{"compound": "GeLi₂Te₄Tl₂", "space_group": "Ibam", "method": "hybrid DFT (HSE06)", "calculated smallest direct gap [eV]": 1.29, "calculated Eg^SOC [eV]": 0.78}
{"compound": "marokite (CaMn₂O₄)", "method": "hybrid DFT (HSE06)", "calculated smallest direct gap [eV]": 3.76}
{"compound": "Ba₃GeO₅", "space_group": "I4/mcm", "method": "hybrid DFT (HSE06)", "calculated smallest direct gap [eV]": 4.55}
{"compound": "CaGeN₂", "space_group": "I4̄2d", "method": "r2SCANh", "calculated smallest direct gap [eV]": 4.09, "mass density [g/cm3]": 4.47, "energy relative to the most stable decomposition products [meV atom⁻¹]": 9}
{"compound": "NiAs-type MgS", "method": "r2SCAN+rVV10", "calculated smallest direct gap [eV]": 4.47}
{"compound": "AlPSZn", "space_group": "R3m", "method": "hybrid DFT (HSE06)", "calculated smallest direct gap [eV]": 3.12}
{"compound": "F₂O₂PRb", "space_group": "Pnma", "method": "hybrid DFT (HSE06)", "calculated smallest direct gap [eV]": 7.35, "calculated Eg^SOC [eV]": 7.31}
{"compound": "As₂K₂Si", "space_group": "Ibam", "method": "DFT (r2SCAN)", "calculated smallest direct gap [eV]": 1.66}
{"compound": "O₆SrW₂", "space_group": "C2/m", "method": "hybrid DFT (HSE06)", "calculated smallest direct gap [eV]": 2.62, "calculated Eg^SOC [eV]": 2.55, "mass density [g/cm3]": 7.27, "energy relative to the most stable decomposition products [meV atom⁻¹]": 50}
{"compound": "Ga4GeSb2Te", "space_group": "I-4", "method": "hybrid DFT (HSE06)", "calculated smallest direct gap [eV]": 1.00}
{"compound": "CaGeO₅Zr", "space_group": "P1̄", "method": "hybrid DFT (HSE06)", "calculated smallest direct gap [eV]": 5.68, "calculated Eg^SOC [eV]": 5.67}
{"compound": "double perovskite Ca₃O₆Te", "method": "DFT (r2SCAN)", "calculated smallest direct gap [eV]": 4.62}
{"compound": "Y2WO6", "space_group": "P2/c", "method": "hybrid DFT (HSE06)", "calculated smallest direct gap [eV]": 4.89}
{"compound": "Cu₃TaTe₄", "space_group": "P4̄3m", "method": "hybrid DFT (HSE06)", "calculated smallest direct gap [eV]": 2.32, "calculated Eg^SOC [eV]": 1.74, "mass density [g/cm3]": 6.69, "energy relative to the most stable decomposition products [meV atom⁻¹]": -100}
{"compound": "Al2GeTe", "space_group": "I-42d", "method": "HSEsol", "calculated smallest direct gap [eV]": 1.53, "calculated Eg^SOC [eV]": 1.37, "mass density [g/cm3]": 4.02, "energy relative to the most stable decomposition products [meV atom⁻¹]": 0}
{"compound": "Ga₂SSi", "space_group": "I4̄2d", "method": "DFT (r2SCAN)", "calculated smallest direct gap [eV]": 1.86}
{"compound": "As₃Be₃Sc", "space_group": "R3̄", "method": "hybrid DFT (HSE06)", "calculated smallest direct gap [eV]": 1.17}
{"compound": "CdP", "space_group": "Pbca", "system": "no spin", "method": "DFT (r2SCAN)", "calculated smallest direct gap [eV]": 0.97}
{"compound": "Li₂O₅Ti₂", "space_group": "Ccc2", "method": "hybrid DFT (HSE06)", "calculated smallest direct gap [eV]": 5.76, "mass density [g/cm3]": 2.54, "energy relative to the most stable decomposition products [meV atom⁻¹]": 49, "measured": "Li2O5Ti2 (cubic): density = 3.5 g/cm³"}
{"compound": "AlCrO₃", "space_group": "R3̄", "method": "hybrid DFT (HSE06)", "calculated smallest direct gap [eV]": 5.37}
{"compound": "GaS₂", "space_group": "P1̄", "method": "hybrid DFT (HSE06)", "calculated smallest direct gap [eV]": 2.20}
{"compound": "Ba4Nb2O9", "space_group": "P321", "method": "hybrid DFT (HSE06)", "calculated smallest direct gap [eV]": 5.33, "mass density [g/cm3]": 5.66, "energy relative to the most stable decomposition products [meV atom⁻¹]": -43}
{"compound": "K2NiF4-type Ca₂O₄Si", "method": "hybrid DFT (HSE06)", "calculated smallest direct gap [eV]": 6.95}
{"compound": "Ca₂Cu₃O₆Sb", "space_group": "R3̄c", "method": "hybrid DFT (HSE06)", "calculated smallest direct gap [eV]": 2.79}